WMoIr2Co4 (#38) / DFT (r2SCAN) / enthalpy of formation -0.07 eV/atom
Mn2Fe5Ni (#44) / MEAM (force field) / compression modulus 164 GPa
CoNiInSb (#51), -1.5% isotropic strain within the (100) plane / DFT (PBEsol) / density of states within about 0.2 eV of the Fermi energy 0.790 states/eV per atom / spin polarisation near the Fermi level -39.99 % / highest spin magnetic moment among all atomic sites 0.475 μB / energy relative to the unstrained structure 3.456 meV per atom / mean in-plane stress σ_∥ (positive = tensile) -1.468 GPa
Hf4MnPd3 (#123), in the Ti4MnPd3 lattice / DFT (r2SCAN) / theoretical band gap E_g 0.00 eV
TiFeSi (#194) / PET-OMat-S (machine-learned potential) (remark: without LO-TO splitting) / top zone-centre optical mode 386 cm-1
Cu2InGaO4 (#166) / optB88-vdW / effective mass of electrons 0.45 m_e
HfRhSn (#62) / HISS / theoretical band gap E_g 0.00 eV
HfZrFe7 (#8) / DFT (PBEsol) / enthalpy of formation -0.20 eV/atom